ordered Hf₀.₅Ti₀.₅S₂(1 0 0) [No. 4] (11.6 Å thick film) was studied in HSE06 hybrid DFT, where its electron affinity equals 5.29 eV. Sn₃InIr₂Ca₂(0 1 0) [No. 8] (10.8 Å thick film) was studied in DFT (PBEsol), where its density of states within about 0.2 eV of the Fermi level equals 0.586 states/eV per atom. Within HSE06 hybrid DFT, a Ga dopant on an Al site (7-fold site) in Al₇Ag₂Y₂Sr [No. 166] (1/28 substitution) is found to have a density of states within about 0.4 eV of the Fermi level of 0.320 states/eV per atom. Sn₂Pb₃SSe₄(1 0 0) [No. 139] (8.5 Å thick film) was studied in DFT (PBEsol), where its electron affinity equals 3.70 eV. Within DFT (PBEsol), the (010) surface of Pt5NiGeSi2 [Amm2] (5.8 Å film) is found to have a surface energy of 1.90 J/m2. Within r²SCAN+rVV10, HgCd₄S₄Se(0 1 0) [No. 8] (4.2 Å thick film) is found to have an electron affinity of 3.88 eV. Cd substituting for Al in Ba2CaPt7Al2 [C2/m] (1 in 6) was studied in r²SCAN+SOC, where its density of states within about 0.4 eV of the Fermi level equals 0.400 states/eV per atom. Neutral antisite Ti on the Mo sublattice (next to 8 Mo) in Mo₅VTi₂ [No. 139] (calculated in a cell of 32 atoms) was studied in optB88-vdW, where its density of states within about 0.4 eV of the Fermi level equals 1.125 states/eV per atom. AmOCl [P4/nmm] was studied in DFT (PBEsol) (remark: doubtful), where its density of states within about 0.2 eV of the Fermi level equals 1.595 states/eV per atom and its spin polarisation near the Fermi level equals 100 %. AlAgCo(1 0 0) [No. 107] (8.7 Å thick film) was studied in DFT (PBEsol), where its work function equals 4.20 eV. NiSbO₂ [No. 20] was studied in r2SCAN meta-GGA (remark: doubtful: it includes the strain energy of another functional's geometry), where its energy of formation equals -1.01 eV/atom. Within r2SCAN meta-GGA, Ga₂NiRuCa [No. 119] is found to have an energy of formation of -0.44 eV/atom. Pt₃SSe₂Te₃ [No. 8] was studied in HISS, where its density of states within about 0.4 eV of the Fermi level equals 0.151 states/eV per atom. Within DFT (PBEsol), Ir substituting for Pt in Ca7CuPt2O12 [C2] (1 in 4) is found to have a net spin moment of the cell of 3 μB and a largest spin moment on one atom of 0.564 μB. Within r2SCAN meta-GGA, the (11-20) surface of CoNi2Cu [R-3m] (4.9 Å film) is found to have a net moment of 0.85 μB/atom. Within optB86b-vdW, Pb₃S₂Se(0 1 0) [No. 15] (12.7 Å thick film) is found to have a calculated band gap of 1.05 eV. A Cu dopant on a Cr site in CrW₄VN₆ [No. 156] (1/4 substitution) was studied in r2SCAN meta-GGA, where its density of states within about 0.4 eV of the Fermi level equals 0.353 states/eV per atom, its spin polarisation near the Fermi level equals 14.72 %, its net spin moment of the cell equals 8.521 μB and its largest spin moment on one atom equals 2.376 μB. Ti₃Zr₂Si₄(0 1 0) [No. 14] (10.2 Å thick film) was studied in r²SCAN+SOC (remark: doubtful: it includes the strain energy of another functional's geometry), where its surface energy equals 2.48 J/m2. A Si dopant on a Sb site (next to 1 Au, 2 Pt and 1 Sb) in AuPt₃Sb₈ [No. 148] (1/16 substitution) was studied in WC, where its density of states within about 0.4 eV of the Fermi level equals 0.268 states/eV per atom. Within r2SCAN meta-GGA, Cd substituting for Au in BaAuZn2Ge [I4mm] (1 in 5) is found to have a lattice constant a of 4.448 Å, a lattice constant c of 11.26 Å, a mean distance from the doped site to its 5 nearest neighbours of 2.768 Å and a change in volume per atom of 1.185 %. Within WC, tetragonal silver indium selenide(1 1 0) (10.7 Å thick film) is found to have an electron affinity of 4.73 eV. Within r²SCAN+SOC, TaHfSi₂C₄ [No. 156] is found to have a density of states within about 0.2 eV of the Fermi level of 0.347 states/eV per atom. Within HSE06 hybrid DFT, UCaBa₂O₆(0 1 0) [No. 14] (12.2 Å thick film) is found to have a calculated smallest direct gap of 3.416 eV. Within r²SCAN+SOC, neutral antisite Sc on the Ga sublattice (next to 2 Co, 7 Ga and 2 Sc) in Ga₁₀NiCoSc₂ [No. 123] (calculated in a cell of 28 atoms) is found to have a density of states within about 0.4 eV of the Fermi level of 0.334 states/eV per atom. A neutral S vacancy in RaAg2SnS4 [I222] (32-atom cell, from the pure elements) was studied in HSE06 hybrid DFT (remark: doubtful: it includes the strain energy of another functional's geometry), where its defect formation energy equals 1.63 eV. Within r2SCAN meta-GGA, a Na dopant on a Ti site in B2 RuTi (1/16 substitution) is found to have a substitution energy of 3.77 eV. Within r2SCAN meta-GGA, K2AuCoO4 [Amm2] is found to have a largest spin moment on one atom of 1.628 μB. A Sb dopant on an As site in 2H-gallium arsenide (1/24 substitution) was studied in DFT (PBEsol), where its substitution energy equals 0.58 eV. Within HSE06 hybrid DFT, a neutral missing Ca atom in KCaCl₃ (potassium calcium chloride) [No. 63] (calculated in a cell of 30 atoms) is found to have a net spin moment of the cell of 2 μB. Within r2SCAN meta-GGA, a slab model of the (101̄1) surface of Au₃Ba₄ (about 9 Å thick, with calcium in place of the outermost barium) is found to have a work function of 2.71 eV. Within DFT (PBEsol), a slab model of the (112̄0) surface of HfLa₂MgO₆ (about 11 Å thick, with selenium in place of the outermost oxygen) is found to have an electron affinity of 4.14 eV. Within rVV10, a Ge dopant on a Si site (6-fold site) in Sc₃Si₅ [No. 157] (1/15 substitution) is found to have a density of states within about 0.4 eV of the Fermi level of 0.384 states/eV per atom.